Simulation summary

Crystal  System  Functional  Remark  Result
interstitial H2 in amorphous Ga-Zn-O (Ga:Zn = 5:1)  void-adjacent site average  r²SCAN + transition-state theory  a learned potential made the glass; not checked against measurements  log10 rate constant (s⁻¹) for the lowest-barrier conversion of H2 into one metal-bound H and a hydroxyl, q = 0, T = 100 °C 0.5
missing oxygen atom in a low-density amorphous InGaZnO4 network of 4.75 g/cm³  site-averaged  DD-PBE0 + transition-state theory with r²SCAN prefactors  a learned potential made the glass; not checked against measurements  log10 rate constant (s⁻¹) at 100 °C for the lowest-barrier vacancy migration step, q = +2 2.5; log10 rate constant (s⁻¹) at 250 °C for the lowest-barrier vacancy migration step, q = +2 5.5; log10 rate constant (s⁻¹) at 400 °C for the lowest-barrier vacancy migration step, q = +2 7.1
interstitial Cl in amorphous In-Ga-Zn-O with an In:Ga:Zn atomic ratio of 4:2:3  site-averaged  HSE06 + transition-state theory with r²SCAN prefactors  a learned potential made the glass; not checked against measurements; a lower hop is often missed; one hop doesn't show how mobile it is  log10 ν for the lowest-barrier Cl move to another site, ν in s⁻¹, q = -1, at 100 °C -2.9; log10 ν for the lowest-barrier Cl move to another site, ν in s⁻¹, q = -1, at 250 °C 1.6; log10 ν for the lowest-barrier Cl move to another site, ν in s⁻¹, q = -1, at 400 °C 4.0